Q: What does RPBE//rev-vdW-DF2 give for CCH2CH2C* + O* -> CCH2CHC* + OH* on Ru (0001)?
A: The reaction barrier referenced to the separately adsorbed reactants is 1.66 eV.

Task: estimate the optB88-vdW//r2SCAN+rVV10 result for tetrakis(dimethylamido)hafnium adsorbed on a full inhibitor layer of bis(dimethylamino)dimethylsilane (bound by SiMe2(NMe2)2 + H* → SiC4H12N* + C2H7N; 2.0 per nm²), less one molecule per cell, on amorphous TiO2 with 4.1 OH per 100 Å² of surface (slab cell with a surface area of 1.46 nm²) (remark: not checked against measurements; one patch of a glass that a learned potential made).
Answer: E_ads of the molecule (negative = bound) -2.10 eV